CsCaP (#129) | DFT (PBEsol) | hole effective mass m<sub>h</sub>* harmonically averaged over directions: 1.020 mₑ | G<sub>VRH</sub>: 12.65 GPa | polycrystalline Young's modulus (Hill): 32.30 GPa | second-order elastic constant C<sub>11</sub>: 50.15 GPa | second-order elastic constant C<sub>12</sub>: 8.28 GPa
In<sub>2</sub>AlB<sub>2</sub>N<sub>5</sub> (#8) | PET-MAD-S 1.6 (machine-learned potential) | lowest q = 0 optical phonon frequency ν<sub>opt</sub> (minus sign if imaginary): 72.74 cm^-1
BaRh<sub>3</sub>Sn<sub>2</sub> (#191) | DFT (PBEsol) | second-order elastic constant C<sub>33</sub>: 249.4 GPa | second-order elastic constant C<sub>44</sub>: 72.33 GPa | ν (Hill average): 0.274 | longitudinal acoustic velocity (polycrystalline average): 4.682 km s⁻¹ | speed of sound (shear waves, polycrystal): 2.613 km s⁻¹ | Debye temperature from elastic constants: 316.2 K
TaAg<sub>4</sub> (#12) | DFT (PBEsol) | density ρ: 12.21 g/cm³ | mean nearest-neighbour (NN) spacing: 2.818 Å | cell length a: 8.945 Å | length of lattice vector b: 4.158 Å | c lattice constant: 6.325 Å | angle between the a and c axes of the conventional cell: 134.9 deg
TiIrO<sub>3</sub> (#161) | EV93 | density of states within about 0.2 eV of the Fermi energy: 0.555 states/eV per atom | electron spin polarization in an energy window around E<sub>F</sub>: 95.31 % | largest atomic spin magnetic moment: 0.632 μB
NaCuBi<sub>2</sub>O<sub>2</sub>Se<sub>2</sub> (#115) | DFT (PBEsol) (remark: doubtful) | hole effective mass m<sub>h</sub>* harmonically averaged over directions: 0.641 mₑ
TaPt3 (Pm-3m), +1% biaxial strain in the (110) plane | DFT (r2SCAN) | density ρ: 20.08 g/cm³ | mean nearest-neighbour (NN) spacing: 2.780 Å | distance from tantalum to the closest atom in its first coordination shell: 2.780 Å | distance from tantalum to the furthest atom in its first coordination sphere: 2.839 Å | ε<sub>⊥</sub> (normal to the (110) plane): -1.103 %
chalcopyrite copper gallium ditelluride (#122), uniaxial strain ε = +1.5% along [100] | PET-OMat-S (machine-learned potential) | strain energy per atom: 0.822 meV/atom | stress along the uniaxial loading direction (positive for tension): 0.631 GPa
SnZnSSe (#156), (0001)-plane biaxial strain: +2% | LAK | electron effective mass: 0.54 mₑ
Fe2Mn (P-3m1) | DFT (PBEsol) | cell length a: 3.941 Å | c lattice constant: 2.381 Å | density ρ: 8.639 g/cm³ | mean nearest-neighbour (NN) spacing: 2.381 Å
Cs<sub>3</sub>TeO<sub>3</sub>F<sub>3</sub> (#146) | DFT (r2SCAN) | second-order elastic constant C<sub>33</sub>: 40.28 GPa | second-order elastic constant C<sub>44</sub>: 18.83 GPa | ν (Hill average): 0.333 | longitudinal acoustic velocity (polycrystalline average): 3.210 km s⁻¹ | speed of sound (shear waves, polycrystal): 1.606 km s⁻¹ | Debye temperature from elastic constants: 192.6 K
Ti2RhAl3 (Cmmm) | DFT (r2SCAN) | density of states within about 0.2 eV of the Fermi energy: 0.720 states/eV per atom